Computed values

Formula  Case  Method  Remark  Harm. freq. [1/cm]
α-cristobalite SiO2(101) with 4.9 single silanols per nm²  band of the bend of CH bonded to two C (mixed with the C-C stretch of CH bonded to two C; O-C stretch of CH3 bonded to O; the 3rd highest in wavenumber of 8 such; one mode per cell) at the reacting site after the step O-H* + SiPh(OMe)3 → O-SiPh(OMe)2* + MeOH, 1.6 nm² cell  r²SCAN+rVV10  such values missed their lab check in r2SCAN+rVV10; the product may have lower forms  1098